Computed values

Within r2SCAN + spin-orbit coupling, T2-phase NaNbO₃ is found to have a VB spin splitting of 0.00 meV, a k-linear spin-splitting coefficient of the valence band of 0.00 eV Å, a conduction-band spin splitting of 0.00 meV and a coefficient α of the linear-in-k spin splitting in the conduction band of 0.00 eV Å.
C5H6ClN3O2 (P-1) was studied in r2SCAN + spin-orbit coupling, where its VB spin splitting equals 0.00 meV, its k-linear spin-splitting coefficient of the valence band equals 0.00 eV Å, its conduction-band spin splitting equals 0.00 meV and its coefficient α of the linear-in-k spin splitting in the conduction band equals 0.00 eV Å.
Within r2SCAN + spin-orbit coupling, Ca₂ZnGe₂O₇ (P4̄2₁m) is found to have a VB spin splitting of 0.00 meV and a conduction-band spin splitting of 0.00 meV.
Within r2SCAN + spin-orbit coupling, C₈H₂₀N₂₂O₆ (P1̄) is found to have a VB spin splitting of 0.00 meV, a k-linear spin-splitting coefficient of the valence band of 0.00 eV Å, a conduction-band spin splitting of 0.00 meV and a coefficient α of the linear-in-k spin splitting in the conduction band of 0.00 eV Å.
CsKGeSe₂S (C2/m) was studied in r2SCAN + spin-orbit coupling, where its VB spin splitting equals 0.00 meV, its k-linear spin-splitting coefficient of the valence band equals 0.00 eV Å, its conduction-band spin splitting equals 0.00 meV and its coefficient α of the linear-in-k spin splitting in the conduction band equals 0.00 eV Å.
Within r2SCAN + spin-orbit coupling, moschelite (HgI) is found to have a VB spin splitting of 0.00 meV, a k-linear spin-splitting coefficient of the valence band of 0.00 eV Å, a conduction-band spin splitting of 0.00 meV and a coefficient α of the linear-in-k spin splitting in the conduction band of 0.00 eV Å.
calcium silver vanadium oxide (CaAgVO₄) (P2₁/m) was studied in r2SCAN + spin-orbit coupling, where its VB spin splitting equals 0.00 meV, its k-linear spin-splitting coefficient of the valence band equals 0.00 eV Å, its conduction-band spin splitting equals 0.00 meV and its coefficient α of the linear-in-k spin splitting in the conduction band equals 0.00 eV Å.
C₂₄H₃₂N₁₀O₁₀Zn (P1̄) was studied in r2SCAN + spin-orbit coupling, where its VB spin splitting equals 0.00 meV, its k-linear spin-splitting coefficient of the valence band equals 0.00 eV Å, its conduction-band spin splitting equals 0.00 meV and its coefficient α of the linear-in-k spin splitting in the conduction band equals 0.00 eV Å.
Within r2SCAN + spin-orbit coupling, Ca2Hf3S8 (C2/m) is found to have a VB spin splitting of 0.00 meV, a k-linear spin-splitting coefficient of the valence band of 0.00 eV Å, a conduction-band spin splitting of 0.00 meV and a coefficient α of the linear-in-k spin splitting in the conduction band of 0.00 eV Å.
Within r2SCAN + spin-orbit coupling, lead protactinium oxide (Pb₂Pa₂O₇) (Cmmm) is found to have a VB spin splitting of 0.00 meV, a k-linear spin-splitting coefficient of the valence band of 0.00 eV Å, a conduction-band spin splitting of 0.00 meV and a coefficient α of the linear-in-k spin splitting in the conduction band of 0.00 eV Å.
Within r2SCAN + spin-orbit coupling, RbPO₃ (Cmcm) is found to have a VB spin splitting of 0.00 meV, a k-linear spin-splitting coefficient of the valence band of 0.00 eV Å, a conduction-band spin splitting of 0.00 meV and a coefficient α of the linear-in-k spin splitting in the conduction band of 0.00 eV Å.
Within r2SCAN + spin-orbit coupling, C₁₅H₁₃N₃O₄ (P2₁) is found to have a VB spin splitting of 0.00 meV and a conduction-band spin splitting of 0.00 meV.
Cd5TeSe4 (P3m1) was studied in r2SCAN + spin-orbit coupling, where its VB spin splitting equals 0.00 meV and its conduction-band spin splitting equals 0.00 meV.
Within r2SCAN + spin-orbit coupling, silver molybdenum oxide (Ag₂MoO₄) (Cm) is found to have a VB spin splitting of 42 meV, a conduction-band spin splitting of 0.00 meV and a coefficient α of the linear-in-k spin splitting in the conduction band of 0.05 eV Å.
K2ZnSi (Cmcm) was studied in r2SCAN + spin-orbit coupling, where its VB spin splitting equals 0.00 meV, its k-linear spin-splitting coefficient of the valence band equals 0.00 eV Å, its conduction-band spin splitting equals 0.00 meV and its coefficient α of the linear-in-k spin splitting in the conduction band equals 0.00 eV Å.
Within r2SCAN + spin-orbit coupling, orthorhombic Zr₂WO₄(PO₄)₂ is found to have a VB spin splitting of 0.00 meV, a k-linear spin-splitting coefficient of the valence band of 0.00 eV Å, a conduction-band spin splitting of 0.00 meV and a coefficient α of the linear-in-k spin splitting in the conduction band of 0.00 eV Å.
Ba(OH)F (Pmn2₁) was studied in r2SCAN + spin-orbit coupling, where its VB spin splitting equals 0.00 meV and its conduction-band spin splitting equals 0.00 meV.
Within r2SCAN + spin-orbit coupling, Sr₃P₄O₁₃ (P1̄) is found to have a VB spin splitting of 0.00 meV, a k-linear spin-splitting coefficient of the valence band of 0.00 eV Å, a conduction-band spin splitting of 0.00 meV and a coefficient α of the linear-in-k spin splitting in the conduction band of 0.00 eV Å.
Within r2SCAN + spin-orbit coupling, zinc aluminum chloride (ZnAl₂Cl₈) (C2/m) is found to have a VB spin splitting of 0.00 meV, a k-linear spin-splitting coefficient of the valence band of 0.00 eV Å, a conduction-band spin splitting of 0.00 meV and a coefficient α of the linear-in-k spin splitting in the conduction band of 0.00 eV Å.
Within r2SCAN + spin-orbit coupling, SnNb(PO4)3 (R3c) is found to have a VB spin splitting of 0.00 meV and a conduction-band spin splitting of 0.00 meV.
Ba₃Bi₂ intermetallic (P3̄m1) was studied in r2SCAN + spin-orbit coupling, where its VB spin splitting equals 0.00 meV, its k-linear spin-splitting coefficient of the valence band equals 0.00 eV Å, its conduction-band spin splitting equals 0.00 meV and its coefficient α of the linear-in-k spin splitting in the conduction band equals 0.00 eV Å.
RbNaAsH (P3m1) was studied in r2SCAN + spin-orbit coupling, where its VB spin splitting equals 0.00 meV, its conduction-band spin splitting equals 0.00 meV and its coefficient α of the linear-in-k spin splitting in the conduction band equals 0.09 eV Å.
Within r2SCAN + spin-orbit coupling, lutetium zirconium oxide (Lu₄Zr₃O₁₂) (P1̄) is found to have a VB spin splitting of 0.00 meV, a k-linear spin-splitting coefficient of the valence band of 0.00 eV Å, a conduction-band spin splitting of 0.00 meV and a coefficient α of the linear-in-k spin splitting in the conduction band of 0.00 eV Å.
yttrium magnesium palladium oxide (Y₂MgPdO₆) (P2₁/c) was studied in r2SCAN + spin-orbit coupling, where its VB spin splitting equals 0.00 meV, its k-linear spin-splitting coefficient of the valence band equals 0.00 eV Å, its conduction-band spin splitting equals 0.00 meV and its coefficient α of the linear-in-k spin splitting in the conduction band equals 0.00 eV Å.